Calculated properties

formula & system & theory & remark & bond dissociation energy at 0 K [eV] \\
\hline
the gas-phase dissociation LaCl2(NMe2) → LaCl(NMe2) + Cl & - & ωB97M-V//ωB97X-D3(BJ) & not checked against measurements & 5.45 \\
dissociation of NbF$_2$Cl into NbFCl and F in the gas phase & - & CCSD(T)//ωB97X-D3(BJ) & not checked against measurements & 5.86 \\
gas-phase dissociation MeCH=NH → CH2CHNH + H & parent molecule: ethanimine & ωB97M-V//ωB97X-D3(BJ) & not checked against measurements & 3.89 \\
gas-phase dissociation GaMe(OEt) → GaMe + OEt & - & CCSD(T)//ωB97X-D3(BJ) & not checked against measurements; a structure keeps a stray imaginary mode & 2.34 \\
gas-phase dissociation SiH3(dmp) → SiH2(dmp) + H & dmp: 3-dimethylaminopropyl & ωB97M-V//ωB97X-D3(BJ) & not checked against measurements & 3.88 \\
the gas-phase dissociation Pd(CO)2 → Pd(CO) + CO & - & r2SCAN-D4//ωB97X-D3(BJ) & not checked against measurements & 1.67 \\
gas-phase dissociation GeMe2I2 → GeMe2I + I & - & r2SCAN-D4//ωB97X-D3(BJ) & not checked against measurements & 2.84 \\
gas-phase dissociation IrCp(CO)(PF3) → IrCp(PF3) + CO & - & ωB97M-V//ωB97X-D3(BJ) & not checked against measurements; a ground state's spin is unsure & 2.91 \\
gas-phase dissociation SnMeF → SnF + CH3 & - & ωB97M-V//ωB97X-D3(BJ) & not checked against measurements & 2.42 \\
the gas-phase dissociation CuHCl → CuH + Cl & - & CCSD(T)//ωB97X-D3(BJ) & not checked against measurements & 2.39 \\
the gas-phase dissociation RhMe → Rh + CH3 & - & CCSD(T)//ωB97X-D3(BJ) & not checked against measurements; a ground state's spin is unsure; an atom's spin-orbit lowering may be too small & 2.37 \\
dissociation of YCl$_3$(OH$_2$) into YCl$_2$(OH$_2$) and Cl in the gas phase & - & ωB97M-V//ωB97X-D3(BJ) & not checked against measurements & 5.64 \\